Computed values

Q: What does GGA-PBE give for InGa₄P₅ in #44 ([100] axis strained by +4.5%, remaining dimensions unchanged)?
A: The hole mass (harmonic mean over directions) is 0.178 m_e, the energy relative to the unstrained cell is 17.16 meV/atom and the uniaxial stress, positive in tension is 5.512 GPa.

Task: estimate the rev-vdW-DF2 result for FeZnTe2 in P-4m2 (+3.6% biaxial strain in the (001) plane).
Answer: strain normal to the (001) plane -3.259 %